[HSE06] perovskite ScVO3, +1% [010] uniaxial strain: maximum local spin moment = 1.616 Bohr magnetons